Calculated properties

RPBE gives H interstitial at the Σ5 (310)[001] symmetric tilt grain boundary in CsCl-type RhAl (areal solute density 1/0.84 nm⁻²) (remark: not checked against measurements) a segregation energy at the most stable site, relative to an interstitial site in bulk RhAl (negative = favourable) of -1.30 eV.